First-principles data

Calculations on the reaction Hf(acac)* + F* + Hacac(g) → Hf(acac)2* + HF(g) at a top Hf atom (originally bonded to 6 F) on HfF4(100) (1.52 nm² cell) with RPBE//r2SCAN+rVV10 (remark: not checked against measurements; a state may be metastable) yield a reaction energy of ligand uptake of 1.10 eV.
With rev-vdW-DF2//r2SCAN+rVV10, we obtain for the reaction Al* + F* + Al(CH3)3(g) → Al(CH3)* + AlF(CH3)2(g) at a top Al atom (originally bonded to 3 O and 3 F) on fluorinated α-Al2O3(0001), with 15.3 F per nm² (1.37 nm² cell) (remark: not checked against measurements) a reaction energy of ligand uptake of 0.76 eV.